With r²SCAN+U+rVV10, we obtain for monoclinic MoF<sub>5</sub> (molybdenum(V) fluoride) in C2/c a site-resolved magnetic moment (Mo) of 0.51 μB. Calculations on hexagonal Y<sub>4</sub>Co<sub>16</sub>B<sub>3</sub>C in P-6m2 with DFT-r2SCAN yield a site-resolved magnetic moment (C) of -0.03 μB. With DFT-r2SCAN, we obtain for orthorhombic ZrVNi in Imma a site-resolved magnetic moment (Ni) of 0.24 μB. With r²SCAN+rVV10, we obtain for orthorhombic Fr<sub>2</sub>Pa<sub>2</sub>S<sub>5</sub> in Cmce a site-resolved magnetic moment (Pa) of 0.80 μB. With DFT-r2SCAN, we obtain for cubic Co<sub>12</sub>Pt<sub>17</sub> in I-43m a site-resolved magnetic moment (Co) of 2.23 μB. Calculations on rhombohedral FeTi<sub>3</sub>V<sub>2</sub>(PO<sub>4</sub>)<sub>6</sub> in R3 with r²SCAN+U yield a site-resolved magnetic moment (Fe) of 3.47 μB. With DFT-r2SCAN, we obtain for cubic Tl<sub>2</sub>PaWO<sub>6</sub> in Fm-3m a site-resolved magnetic moment (Pa) of 0.23 μB and a site-resolved magnetic moment (W) of 0.34 μB. Calculations on trigonal NaLiUCl<sub>6</sub> in P-31c with r²SCAN+U yield a site-resolved magnetic moment (U) of 1.89 μB.